DFT results

formula; case; method; remark; result
V_S + H near the interface of amorphous Al2O3 on single-layer MoS2; distance to interface 1 = 1.5 Å, in 1L-MoS2; TASK; "one site in one model; one charge is only metastable; the same calculation in HSE06 missed its lab check"; E(-1/-2) − E_v, 1L-MoS2 2.33 eV
Mo vacancy near the interface of a-SiO2 on single-layer MoS2; 3.1 Å deep in single-layer MoS2 (interface 1), S-coordinated site, CN = 6; TASK; "one site in one model; one charge is only metastable; includes a wider rearrangement of the stack; the carrier is trapped on other atoms nearby; not converged with the cell's size; a broken-symmetry spin state; the same calculation in HSE06 missed its lab check"; E(-2/-3) − E_v, 1L-MoS2 2.25 eV